Calculated properties

With HSE06, we obtain for Li substituting for Pt (LiPt) (next to 3 Pt and 3 Te) in mitrofanovite Pt₃Te₄ (on 1 of 12 sublattice sites) a substitution energy of 1.00 eV. With HSE06, we obtain for vanadium substituting for Nb in NbRhCuIn (F-43m) (on 1 of 8 sublattice sites) a substitution energy of 0.66 eV. Calculations on Rh substituting for Y (RhY) in Y₂C₃N₆ (P-1) (on 1 of 6 sublattice sites) with PET-MAD-S 1.6 (machine-learned potential) yield a substitution energy of 8.23 eV. With SevenNet-0 (machine-learned potential), we obtain for Cr substituting for Al in A15 Nb3Al (Pm-3n) (1 in 16) a substitution energy of 1.38 eV. With r²SCAN, we obtain for Se substituting for N (SeN) (site 1 of 6) in HfZr₄TiN₆ (P3m1) (on 1 of 18 sublattice sites) (remark: doubtful) a substitution energy of 3.47 eV. Calculations on Ga substituting for B (GaB) in NiB (C2/c) (on 1 of 16 sublattice sites) with MS-B86bl (remark: doubtful: it includes the strain energy of another functional's geometry) yield a substitution energy of 1.82 eV. With r2SCAN+rVV10, we obtain for Pb substituting for In (PbIn) in Sc₃Pd₂In₃ (P-62m) (on 1 of 9 sublattice sites) (remark: doubtful: it includes the strain energy of another functional's geometry) a substitution energy of 0.23 eV. With LDA, we obtain for Ag substituting for Au (AgAu) in BaAu₂Ga₂ (I4/mmm) (on 1 of 10 sublattice sites) (remark: doubtful: it includes the strain energy of another functional's geometry) a substitution energy of 0.74 eV. With r2SCAN+SOC, we obtain for Cu substituting for Mg (CuMg) in Mg₂LaZn₃ (P6/mmm) (on 1 of 12 sublattice sites) (remark: doubtful: it includes the strain energy of another functional's geometry) a substitution energy of -0.10 eV. Calculations on Cu substituting for Zn (CuZn) in Hg₃ZnS₂Se₂ (Cmm2) (on 1 of 4 sublattice sites) with HSE06 (remark: doubtful: it includes the strain energy of another functional's geometry) yield a substitution energy of 1.94 eV. With LDA, we obtain for C substituting for As (CAs) (site 1 of 2) in CaAsSe₃ (P1) (on 1 of 6 sublattice sites) (remark: doubtful: it includes the strain energy of another functional's geometry) a substitution energy of 3.39 eV. With PBEsol, we obtain for Al substituting for Ga (AlGa) in Mn₂ZnGa (P4/mmm) (on 1 of 8 sublattice sites) a substitution energy of -0.06 eV. Calculations on Ga substituting for Si in Cu5Si2S7 (P1) (1 in 4) with PET-OMAD-S (machine-learned potential) yield a substitution energy of 0.26 eV. With rMS-RPBEl, we obtain for Sr substituting for Ta (SrTa) (site 1 of 2) in TaSe₃ (P2₁/m) (on 1 of 12 sublattice sites) (remark: doubtful: it includes the strain energy of another functional's geometry) a substitution energy of 0.70 eV. Calculations on Al substituting for Hg (AlHg) in Cd₂Hg₂ZnS₅ (F222) (on 1 of 6 sublattice sites) with MACE-MPA-0+D3(BJ) (machine-learned potential) yield a substitution energy of -1.87 eV. With optB88-vdW, we obtain for Ge substituting for C (GeC) (next to 4 Si) in Ta₂TiSi₂C₅ (P3m1) (on 1 of 15 sublattice sites) (remark: doubtful: it includes the strain energy of another functional's geometry) a substitution energy of 1.28 eV.